[rev-vdW-DF2] (2×1) reconstruction of clean Si(001), band of the wag of H bonded to Ge and Si (mixed with the torsion of GeH2 bonded to Ge; one mode per cell) at the reacting site after the step Ge2H6(g) → Ge2H5* + H* (at neighbouring atoms of two dimers in one row (bare Si and bare Si)), supercell cross-section 2.4 nm² (remark: the product may have lower forms): ω_harm = 736 cm-1